{"formula": "Sc₂GeAs", "sg": "No. 166", "xc": "r2SCAN", "cell volume per atom [Å³ per atom]": 20.7}
{"formula": "inverse spinel CuCo₂O₄", "sg": "No. 74", "xc": "r2SCAN+U", "cell volume per atom [Å³ per atom]": 9.8}